Computed values

We ran PBEsol ΔSCF on r2SCAN+rVV10 geometries on a C atom (in C3H9OSi; bonded to 3 H and O) of the adsorbed product of the step O-H* + SiMe3(OMe) → O-SiMe2(OMe)* + CH4 on amorphous SiO2 with 4.1 OH groups/nm² (surface concentration Γ = 0.69 nm⁻²) (remark: its lab check passed, but had no case like this; one small patch, and a learned potential made the glass; the surface is metastable, as it has a lower form; the product may have lower forms) and found that its core-level C 1s binding energy (from the vacuum level of the adsorbate-free surface, calibrated to one measured line) is 292.09 eV.
We ran rev-vdW-DF2 on r2SCAN+rVV10 geometries on one Cl2 molecule in glassy Si4O5N2 (remark: not checked against measurements; a learned potential made the glass; for the intact gas, which may also react with the glass) and found that its solution energy at the lowest site (from the free gas, negative if bound, median over 5 cells) is -0.01 eV.
When polar orthorhombic (Pca21) ZrO2 with Ti on 6.25% of the cation sites ((001) film at +1% biaxial strain, one quasi-random Zr30Ti2O64 cell, single domain, axis 1 the long one and 3 along the polarization as counted from fluorite) is calculated with r2SCAN+rVV10, the clamped-ion piezoelectric constant e33 is 0.64 C/m², the internal-strain part of the piezoelectric constant e33 is -2.88 C/m² and the clamped-ion elastic constant C33 is 420 GPa.
We ran HSE06+D3(BJ) on a near-interface hydrogen interstitial in a-HfO2/ML-WS2 (0.4 Å into the monolayer WS2 from interface 2, bonded to 1 O at charge +1, bonded to 1 Hf at charge -1) (remark: one site in one model; one charge is only metastable; this method missed its lab check; includes rebonding) and found that its vertical level above valence band of monolayer WS2 (charge 0 to +1) is 0.49 eV, its relaxation energy after the vertical transition (charge 0 to +1) is 3.78 eV and its mass-weighted displacement ΔQ between the charge states (+1/0) is 17.0 amu^½ Å.
When C on Si's site in diamond cubic Si [Fd-3m] (neutral) is calculated with HSE06 (partly with r2SCAN force constants) + T-matrix (remark: not checked against measurements), the resonant phonon-scattering frequency is 7.1 THz.
We ran transition-state theory on optB88-vdW//r2SCAN+rVV10 on the reaction MoO2Cl2 → MoO2Cl* + Cl* at a full inhibitor layer of aniline (bound by aniline + OH* → C6H6N* + H2O; 4.3 per nm²) on amorphous InGaZnO4 with 6.9 OH/nm² (at a gas pressure of 10 Pa, in a 1.16 nm² simulation cell) (remark: not checked against measurements; an unconfirmed saddle; one patch of a glass that a learned potential made; the slab has a lower form; with estimated vibrations) and found that its log10 of the rate constant of the reaction from the adsorbed state in s⁻¹ (400 °C) is 7.2.
We ran HSE06 on r2SCAN geometries on an O atom (bonded to 1 Ga and 3 Zn; 3.85 Å from the defect) at interstitial H (charge -1; as a hydroxyl; nearest metals Zn at 2.5 Å, Zn at 2.5 Å, Zn at 2.6 Å, Zn at 2.6 Å and Zn at 3.1 Å) in amorphous gallium zinc oxide with an atomic Ga:Zn ratio of 1:5 (remark: such values missed their lab check; a learned potential made the glass; metals trap two of the electrons, and in HSE06 such forms are almost never as stable as charge +1; includes a lasting rearrangement of the glass) and found that its quadrupole coupling C_Q of ¹⁷O is 3.87 MHz.
We ran scalar-relativistic r2SCAN on the K + Sr system (two neutral atoms in free space) (lowest electronic state found, unrestricted calculation) and found that its expectation value of S² (0.25 Å apart) is 0.77, its expectation value of S² (0.3 Å apart) is 0.79, its expectation value of S² (0.35 Å apart) is 0.82, its expectation value of S² (0.4 Å apart) is 0.75, its expectation value of S² (0.45 Å apart) is 0.75 and its expectation value of S² (0.5 Å apart) is 0.75.
When the reaction MoO2Br2 → MoO2Br* + Br* at a full inhibitor layer of bis(dimethylamino)dimethylsilane (bound by SiMe2(NMe2)2 → SiC6H17N2* + ½ H2; 2.0 per nm²), less one molecule per cell, on bare Mo(110) (1.54 nm² cell) is calculated with r2SCAN+rVV10 (remark: an unconfirmed saddle), the Bader charge of the reacting Br atom at the transition state is -0.58 e.
When the aqueous [VF2(H2O)4]⁺/[VF2(H2O)4] redox couple is calculated with ωB97M-V/C-PCM//B3LYP-D4 with no outer waters and a literature proton hydration energy (remark: the same calculation in ωB97M-V/SMD missed its lab check), the standard reduction potential vs SHE is -0.54 V.
We ran r2SCAN on a B interstitial defect (B_i) in copper dialuminide [I4/mcm, no. 140] (ground-state configuration, B adjacent to 5 Al and 2 Cu) (remark: rough, from a coarse k-mesh) and found that its relaxation volume is 8.0 Å³.
We ran harmonic transition-state theory on RPBE//rev-vdW-DF2 on the surface step Si2H6* + Br* ⟶ SiH3SiH2* + HBr* on tetragonal WSi2(112) terminated by Si (remark: a lower path, on which other bonds change too, may exist) and found that its log10 of the forward rate constant in s⁻¹ (200 °C, per site at unit coverages) is -3.3, its log10 of the forward rate constant in s⁻¹ (300 °C, per site at unit coverages) is -0.7, its log10 of the forward rate constant in s⁻¹ (400 °C, per site at unit coverages) is 1.2 and its log10 of the backward rate constant in s⁻¹ (300 °C, per site at unit coverages) is 4.6.
We ran r2SCAN+rVV10 on layered hexagonal (held flat) Al0.75Sc0.25N with B on 4.17% of the cation sites (stress-free, one quasi-random Al34Sc12B2N48 cell) and found that its mean Bader charge of Al is 2.51 e, its mean Bader charge of Sc is 1.88 e, its mean Bader charge of B is 2.23 e and its mean Bader charge of N is -2.34 e.
When a bilayer of α-In2Se3 (fourfold side up) on α-In2Se3 (fourfold side down) midway between AbBcA BaCcB and AbBcA CbAaC stacking (under a vertical pressure of 4 GPa, sites lettered from the bottom, anions in capitals) is calculated with r2SCAN+rVV10 (remark: not checked against measurements; a layer's own planes slip at some shifts, so it may keep its form only by symmetry), the energy (enthalpy) relative to AbBcA BaCcB stacking is 65.67 meV per unit cell and the interlayer spacing between the facing atomic planes is 2.718 Å.
When iPr-amd adsorbed on Si-terminated NiSi2(111) (iPr-amd: N,N'-diisopropylacetamidinate) is calculated with optB88-vdW//rev-vdW-DF2 (remark: the same calculation in rev-vdW-DF2 missed its lab check), the formation energy (against CH4(g), NH3(g) and H2(g)) is 5.15 eV.
When enolic acetylacetone (acacH) on clean Co(0001) (adsorbed without dissociation, 1.19/nm²) is calculated with r2SCAN+rVV10, the deformation energy of the surface is 0.18 eV, the deformation energy of the adsorbate is 2.08 eV, the interaction energy of the deformed adsorbate and surface is -3.62 eV and the nonlocal dispersion term of the adsorption energy is -0.72 eV.